Calculations on the reaction O-H* + MoO2Cl2 → O-MoO2Cl* + HCl at a full inhibitor layer of butanethiol (bound by BuSH + OH* → C4H9S* + H2O; 3.8 per nm²), less one molecule per cell, on hydroxylated m-HfO2(-111) (2.3 terminal OH/nm², 2.3 bridging OH/nm²) (1.31 nm² supercell) with optB88-vdW//r2SCAN+rVV10 (remark: not checked against measurements) yield an overall energy change of reaction from isolated reactants to isolated products of 0.01 eV.

With rev-vdW-DF2//r2SCAN+rVV10, we obtain for the reaction C4H11O3Si* + H2 → Si(nBu)(OH)3 + H* at a full inhibitor layer of butyltrihydroxysilane (bound by Si(nBu)(OH)3 → SiC4H11O3* + ½ H2; 5.4 per nm²) on bare (110) face of tungsten (1.48 nm² supercell) (remark: r2SCAN+rVV10 missed its lab check on layers' densities and losses) an energy of the adsorbed products relative to the separated reactants of 1.12 eV, an overall energy change of reaction from isolated reactants to isolated products of 2.17 eV, an E(separated products) − E(separated reactants), with the surface annealed of 1.72 eV and an energy required to desorb the gaseous product of 1.06 eV.

Calculations on the reaction [C4H10O3P]* + Ru(tmm)(CO)3 → [C4H10O3P]Ru(tmm)(CO)2* + CO (Ru(tmm)(CO)3 = tricarbonyl(trimethylenemethane)ruthenium) at a full inhibitor layer of butylphosphonic acid (bound by BuPO3H2 + OH* → PC4H10O3* + H2O; 3.4 per nm²), less one molecule per cell, on native oxide of molybdenum, modeled as amorphous MoO3 with 4.1 OH per nm² (1.46 nm² supercell) with rev-vdW-DF2//r2SCAN+rVV10 (remark: not checked against measurements; its electronic state is in doubt; may be too low, as electrons probably enter the slab's coarsely sampled conduction band; one patch of a glass that a learned potential made; the reference layer relaxed to a lower form) yield an energy of the adsorbed products relative to the separated reactants of 0.82 eV and an overall energy change of reaction from isolated reactants to isolated products of 1.02 eV.

With rev-vdW-DF2//r2SCAN+rVV10, we obtain for the reaction [C3H2N2]H* + Ru(EtCp)2 → [C3H2N2]Ru(EtCp)* + EtCpH (Ru(EtCp)2 = bis(ethylcyclopentadienyl)ruthenium) at a full inhibitor layer of imidazole (bound by imidazole → C3H3N2* + ½ H2; 6.1 per nm²), less one molecule per cell, on bare (111) face of copper (1.48 nm² supercell) (remark: not checked against measurements; a spectator ligand has slipped on or left its metal) an energy of the adsorbed products relative to the separated reactants of 3.09 eV.

Calculations on the reaction Ru(cymene)(chd·H)* + H2 → RuH(cymene)(chd·H)* + H* (with that H on an atom that held the fragment) on hydroxylated monoclinic ZrO2(-111), with 4.5 bridging OH per nm², carrying the product of O-H* + Ru(cymene)(chd) → O-Ru(cymene)(chd·H)* (1.33 nm² supercell) with HSE06-D3(BJ)//r2SCAN+rVV10 (remark: not checked against measurements) yield an energy of the adsorbed products relative to the separated reactants of -0.24 eV.

With HSE06-D3(BJ)//r2SCAN+rVV10, we obtain for the reaction MoH(C5H5)2* + H2 → MoH2(C5H5)2* + H* (with that H on an atom that held the fragment, and then MoC10H12 leaves to the gas) on amorphous SiO2 with 4.1 OH per nm², carrying the product of O-H* + MoCp2H2 → O-MoH(C5H5)2* + H2 (1.45 nm² cell) (remark: not checked against measurements; one patch of a glass that a learned potential made; the precursor's own reaction is doubtful; the slab has a lower form) an energy of the adsorbed products relative to the separated reactants of -0.48 eV, an overall energy change of reaction from isolated reactants to isolated products of 0.81 eV and an energy required to desorb the gaseous product of 1.29 eV.

With optB88-vdW//r2SCAN+rVV10, we obtain for the reaction NiCp2 → C10H9Ni* + H* (by C-H scission, with the H going to the surface's N; NiCp2 = bis(cyclopentadienyl)nickel) on clean (100)-oriented TiN surface (1.16 nm² supercell) (remark: not checked against measurements) an energy of the adsorbed products relative to the separated reactants of -1.24 eV.

With r2SCAN+rVV10, we obtain for the reaction Ru(tmm)(CO)3 → Ru(tmm)(CO)3* (between the inhibitors; Ru(tmm)(CO)3 = tricarbonyl(trimethylenemethane)ruthenium) at a full inhibitor layer of butylamine (bound by BuNH2 → C4H10N* + ½ H2; 2.5 per nm²) on bare (0001) face of ruthenium (1.57 nm² supercell) (remark: not checked against measurements; the inhibitors move aside, over an unknown barrier) an energy of the adsorbed products relative to the separated reactants of -3.17 eV.

Calculations on the reaction Cl* + Hf(NMe2)4 → NMe2* + HfCl(NMe2)3 (Hf(NMe2)4 = tetrakis(dimethylamido)hafnium) on β-Si3N4(0001) covered with Cl (6.0 nm⁻²) and NH (6.0 nm⁻²) (1.50 nm² supercell) with HSE06-D3(BJ)//r2SCAN+rVV10 (remark: not checked against measurements) yield an energy of the adsorbed products relative to the separated reactants of -1.48 eV, an overall energy change of reaction from isolated reactants to isolated products of -0.83 eV and an energy required to desorb the gaseous product of 0.66 eV.

With ωB97M-V//r2SCAN+rVV10 with a CCSD(T) cluster correction, we obtain for the reaction Si-H* + Si3H8 → Si-SiH3* + SiH3(SiH3) on Si(110):H with one Si–H bond per top-layer atom (1.25 nm² supercell) (remark: not checked against measurements) an energy of the adsorbed products relative to the separated reactants of -0.43 eV, an overall energy change of reaction from isolated reactants to isolated products of -0.20 eV and an energy required to desorb the gaseous product of 0.24 eV.

Calculations on the reaction Ru(tmm)(CO)3 → Ru(CO)3* + tmm* (Ru(tmm)(CO)3 = tricarbonyl(trimethylenemethane)ruthenium) on bare NiAl(110) (0.92 nm² cell) with rev-vdW-DF2//r2SCAN+rVV10 (remark: not checked against measurements) yield an annealed-surface reaction energy, separated reactants to adsorbed products of -1.59 eV.

With optB88-vdW//r2SCAN+rVV10, we obtain for the reaction MoO2Br2 → MoOBr2* + O* on bare TaN(100), cubic phase, distorted (1.54 nm² supercell) (remark: not checked against measurements; a structure isn't fully relaxed; its electronic state is in doubt; other bonds change too; the ideal slab's distortion is peculiar to this cell; the product is barely a minimum) an energy of the adsorbed products relative to the separated reactants of -4.94 eV.

Calculations on the reaction C4H9S* + H2O → BuSH + OH* at a full inhibitor layer of butanethiol (bound by BuSH → C4H9S* + H*; 5.1 per nm²) on bare TiSi2 (C54) (001) (1.57 nm² supercell) with r2SCAN+rVV10 (remark: this method missed its lab check on layers' densities and losses; the slab has a lower form) yield an energy of the adsorbed products relative to the separated reactants of -0.07 eV, an overall energy change of reaction from isolated reactants to isolated products of 0.81 eV, an E(separated products) − E(separated reactants), with the surface annealed of 0.71 eV and an energy required to desorb the gaseous product of 0.88 eV.

With rev-vdW-DF2//r2SCAN+rVV10, we obtain for the reaction [C4H9O3P]* + MoO2Cl2 → Cl* + [C4H9O3P]MoO2Cl* at a full inhibitor layer of butylphosphonic acid (bound by BuPO3H2 → PC4H10O3* + H*; 2.8 per nm²), less one molecule per cell, on wurtzite CoO(0001) with 5.7 bridging OH per nm² (a model of cobalt's native oxide) (1.40 nm² cell) (remark: not checked against measurements; other bonds change too; this method nearly closes the oxide's gap) an energy of the adsorbed products relative to the separated reactants of -1.40 eV.

Calculations on the reaction Ru(EtCp)2 → Ru(EtCp)* + EtCp* (Ru(EtCp)2 = bis(ethylcyclopentadienyl)ruthenium) at a full inhibitor layer of aniline (bound by aniline → C6H6N* + H*; 2.7 per nm²), less one molecule per cell, on bare a-Al2O3 (1.11 nm² supercell) with optB88-vdW//r2SCAN+rVV10 (remark: not checked against measurements; one patch of a glass that a learned potential made) yield an energy of the adsorbed products relative to the separated reactants of 1.91 eV.

Calculations on the reaction Ru(cymene)(chd) → Ru(chd)* + cymene* (Ru(cymene)(chd) = (1,3-cyclohexadiene)(p-cymene)ruthenium) on bare (110) face of molybdenum (1.12 nm² supercell) with r2SCAN+rVV10 (remark: not checked against measurements) yield an annealed-surface reaction energy, separated reactants to adsorbed products of -3.39 eV.

Calculations on the reaction O-H* + Ru(tmm)(CO)3 → O-Ru(CO)3(tmm·H)* (Ru(tmm)(CO)3 = tricarbonyl(trimethylenemethane)ruthenium) at a full inhibitor layer of acetylacetone (enol) (bound by Hacac + OH* → C5H7O2* + H2O; 2.5 per nm²), less one molecule per cell, on disordered RuO2 layer on Ru(0001), with 3.8 OH per nm² (a model of ruthenium's native oxide) (1.57 nm² supercell) with optB88-vdW//r2SCAN+rVV10 (remark: not checked against measurements; its electronic state is in doubt; one patch of a glass that a learned potential made) yield an energy of the adsorbed products relative to the separated reactants of -0.82 eV.

With r2SCAN+rVV10, we obtain for the reaction MoO2Cl2 → MoOCl2* + O* at a full inhibitor layer of butylphosphonic acid (bound by BuPO3H2 → PC4H10O3* + ½ H2; 5.4 per nm²), less one molecule per cell, on bare (0001) face of cobalt (1.47 nm² supercell) (remark: not checked against measurements; the inhibitors move aside, over an unknown barrier) an energy of the adsorbed products relative to the separated reactants of -1.37 eV.